| formula | symmetry | case | method | remark | result | observed |
|---|---|---|---|---|---|---|
| K2HgSiS3Se | No. 8 | - | HSE | - | average electron effective mass 0.26 m_e | - |
| Ga7AlS8 | P3m1 | +1% uniaxial strain along [11-20] | PBEsol+D3 | - | calculated VBM–CBM gap 1.12 eV | - |
| K2MgSiS4 | No. 121 | - | PET-OMAD-S (machine-learned potential) | without LO-TO splitting | highest Γ-point phonon frequency 501 cm-1 | - |
| Au2PdSn | No. 160 | - | GGA-PBEsol | - | volume 19.5 Å³ per atom | - |
| VRuPtAu | Pmmm | -1.5% biaxial strain in the (100) plane | r²SCAN | doubtful; without LO-TO splitting | highest Γ-point phonon frequency 220 cm-1 | - |
| Na2AsF5 | No. 107 | - | r²SCAN | - | formation energy -2.52 eV/atom | - |
| ordered GaP0.25As0.5Sb0.25 | No. 82 | under uniaxial strain of -3% in the [110] direction | LC-ωPBE | - | calculated Eg^dir 5.425 eV; ΔE vs. the undeformed cell 9.562 meV atom⁻¹; uniaxial stress (+ tensile, − compressive) -4.627 GPa | - |
| BaSrCuAg | No. 216 | same cell size and shape as BaSrPdAg | HSE | - | DOS near EF (about ±0.2 eV) 0.698 states/eV per atom; mean Fermi velocity ⟨vF⟩ 5.228 10⁵ m/s | - |
| Zn5CdS4Te2 | No. 8 | - | GGA-PBEsol | doubtful | directionally averaged hole effective mass (harmonic mean) 0.531 m_e | - |
| AgCu2 | P63/mmc | - | HSE | - | volume 14.1 Å³ per atom | - |
| SiO2 | R32 | at 5 GPa | HSE | - | cell parameter a 7.641 Å; lattice constant c 7.877 Å; density 2.254 g/cm3; average nearest-neighbor distance 1.601 Å; shortest O–neighbor distance in the first coordination shell 1.596 Å; longest O–neighbour distance in the first coordination sphere 1.611 Å | SiO2 (α-tridymite) at ambient pressure: density = 2.27 g/cm³ (298 K) |
| MgInBr2Cl | No. 123 | under uniaxial strain of +2% in the [110] direction | LAK | - | ΔE vs. the undeformed cell 1.238 meV atom⁻¹; uniaxial stress (+ tensile, − compressive) 0.748 GPa | - |